At the HSE06@PBE level, the (11-20) surface of wurtzite MgSe (space group P63mc) (4.2 Å film) shows a theoretical E_gap of 4.04 eV. When bulk MgSe (zincblende, F-43m) is measured, the band gap is 4.0 eV.

At the rVV10 level, tetragonal gold iodide (AuI) (space group P42/ncm) shows a hole eff. mass (directional harmonic avg.) of 0.485 m0.

At the r2SCAN meta-GGA level, Ba substituting for K in orthorhombic K2SbNbO6 (space group Pmm2) (substitution level 1/8) (remark: doubtful) shows a ΔE_sub of -2.54 eV.

At the DFT-LDA level, rocksalt CsCl shows a theoretical E_gap of 4.62 eV. As measured, CsCl (Pm-3m) has a band gap of 8.2 eV.

According to DFT-LDA, a neutral Te-site vacancy (site 2 of 2) in monoclinic ordered MoS0.75Se0.75Te0.5 (space group Pm) (24-atom cell, chemical potentials of the pure elements) (remark: doubtful: it includes the strain energy of another functional's geometry) has a formation energy E_f of 1.77 eV.

According to DFT (PBE), TaMoN (space group P4/nmm) has an E_form of -0.77 eV/atom.

According to PET-MAD-S 1.6 (machine-learned potential), the (10-10) rhombohedral ordered PbS0.75Se0.25 surface (space group R-3m) (6.2 Å thick film) has a surface formation energy of 0.42 J/m^2.

According to PBE+D3(BJ), P substituting for S (next to 3 Ti) in TiSnS4 (space group P-3m1) (under -0.8% of biaxial strain in the (0001) plane, 1 in 16) has a theoretical energy gap between occupied and unoccupied states of 0.000 eV.

At the DFT (PBE) level, MnCo2 (space group P-3m1) (remark: doubtful: it includes the strain energy of another functional's geometry) shows an E_form of 0.11 eV/atom.

At the LAK level, O substituting for N (site 2 of 4) in Ge3Si3N8 (space group C2) (1 in 16) shows a theoretical maximum gap around the Fermi energy of 1.292 eV and a theoretical energy gap between occupied and unoccupied states of 1.187 eV.

According to revPBE, the (101) tetragonal ZrOS surface (9.3 Å thick film) has an E_vac − E_VBM of 5.09 eV.

According to Stillinger-Weber (force field), orthorhombic ordered CdSe0.5S0.25Te0.25 (space group Pmm2) has an arithmetic mean of the Voigt and Reuss shear moduli of 29.27 GPa, a Hill Young's modulus EH of 73.89 GPa, a maximum phonon frequency at Γ (simulation cell) of 349.3 cm⁻¹, an E_mix (ref. Cd4S3Te and Cd4Se3Te, both Pmm2) of 0.819 meV/atom, a Hill-averaged Poisson ratio of 0.262 and an aggregate compressional wave velocity VP of 4.022 km s⁻¹.

At the PET-OMAD-S (machine-learned potential) level, the (010) orthorhombic intermetallic ZrNb2 surface (space group Fmmm) (9.9 Å thick film) shows a surface formation energy of 1.71 J/m^2.

At the r2SCAN meta-GGA level, NiCu4Al5 (space group Cm) shows an average volume per atom of 13.4 Å³/atom.

According to DFT (PBEsol), the (001) rocksalt TiN surface (6.3 Å thick film) has a mean NN distance of 2.044 Å, a film thickness measured between the outermost atomic centers of 4.343 Å and a minimum atomic pair distance r_min of 1.978 Å.

According to r2SCAN meta-GGA, the (110) tetragonal VTiCN surface (space group P4/mmm) (6.2 Å thick film) has a work function φ of 3.51 eV.